Crystal  Space group  System  Method  Formation energy of a close antisite pair [eV]
GeSiS₃  P2₁/c  Ge–Si exchange defect, charge: 0  r2SCAN+rVV10  1.58
WAlO₄  C2/m  Al–W exchange defect, charge: 0  r2SCAN+U  1.44